HSE06 predicts that Bi7P6SbSe2 (space group Cm) has a formation energy of 0.07 eV per atom.